Computed values

Cu3TeS4 (Pmn21) / r2SCAN / volume per atom 19.8 A^3/atom
NbMo₇ (P4/mmm, no. 123) / r2SCAN / DOS at the Fermi level 0.44 per eV per atom